Calculated properties

Crystal & Symmetry & Case & Method & Theoretical smallest direct gap [eV] & observed \\
\hline
wurtzite CdSe & P63mc & +1.6% biaxial strain in the (11-20) plane, other dimensions held & B3PW91 & 1.530 & unstrained CdSe (P63mc): band gap 1.8 eV (0 K) \\